| formula | space group | system | functional | remark | net p spin on the atom (in its PAW sphere) [electrons] |
|---|---|---|---|---|---|
| ZrSiO4 | I41/amd | La on Zr's site next to N on O's site, charge 0, spin 1, about Cs symmetry, nucleus: O with 1 Si at 1.63 Å and 2 Zr at 2.15 to 2.30 Å, 2.59 Å from the atom with the most spin, mean of 2 alike | HSE06 | the ground state is unsure | 0.058 |
| β-Ga2O3 | C2/m | complex formed by an Al atom occupying a Ga lattice site and a Fe atom occupying a Ga lattice site, charge +1, spin 2, on the Ga site with 6 O at a mean 2.00 Å and the Ga site with 6 O at a mean 2.00 Å, about C1 symmetry, nucleus: O with 1 Fe at 1.89 Å and 3 Ga at 1.91 to 2.18 Å, 1.89 Å from the atom with the most spin | HSE06 | the ground state is unsure | -0.050 |
| HfSiO4 | I41/amd | Ti on Hf's site, charge +1, spin 1/2, about C1 symmetry, nucleus: O with 1 Si at 1.61 Å, 1 Hf at 2.21 Å and 1 Ti at 2.23 Å, 2.5 Å from the atom with the most spin | HSE06 | - | 0.046 |
| alpha-Al2O3 | R-3c | Pt at an interstitial site, charge +1, spin 1/2, about C1 symmetry, nucleus: O with 3 Al at 1.84 to 2.06 Å and 1 Pt at 2.05 Å, 2.05 Å from the atom with the most spin | HSE06 | - | 0.074 |
| wurtzite AlN | P63mc | Hf on Al's site next to a vacancy of N, charge 0, spin 1, about Cs symmetry, nucleus: N with 4 Al at 1.87 to 1.91 Å, 3.57 Å from the atom with the most spin, mean of 2 alike | HSE06 | - | 0.032 |
| HfZrO4 | Pc | Al on Hf's site next to Y on Hf's site, polar orthorhombic phase, Hf and Zr in alternate (001) planes, charge -1, spin 1/2, about C1 symmetry, nucleus: O with 1 Al at 1.99 Å, 1 Hf at 2.06 Å, 1 Zr at 2.21 Å and 1 O at 2.29 Å, 2.29 Å from the atom with the most spin | HSE06 | this charge is never the stable one | 0.214 |
| periclase (MgO) | - | complex formed by a Li atom occupying a Mg lattice site and a Li atom occupying a Mg lattice site, charge -1, spin 1/2, about C2v symmetry, nucleus: O with 4 Mg at 2.04 to 2.06 Å and 2 Li at 2.10 to 2.11 Å, 3.12 Å from the atom with the most spin | HSE06 | HSE06, which gave the structure, may spread the hole too far | 0.058 |
| o-HfO2 | Pca21 | complex formed by a Mg atom occupying a Hf lattice site and a Ti atom occupying a Hf lattice site, charge -1, spin 1/2, about C1 symmetry, nucleus: O with 3 Hf at 2.05 to 2.15 Å, 2.76 Å from the atom with the most spin | HSE06 | this charge is never the stable one; the electron may be partly the host's own | 0.020 |